DFT results

r2SCAN+rVV10 gives an individual W ad-atom on W(110) whose topmost layer has one in four atoms replaced by In (remark: the adatom is metastable, as it's lower once it enters or rearranges the surface; the added element's arrangement is assumed) a shortest distance to an W atom at the most stable adsorption site of 2.47 Å, a height above the topmost atom of the clean surface at the most stable adsorption site of 1.17 Å, a Bader charge q in the most favorable site of -0.22 e and an adatom spin moment magnitude (Hirshfeld) at the preferred adsorption site of 0.00 Bohr magnetons.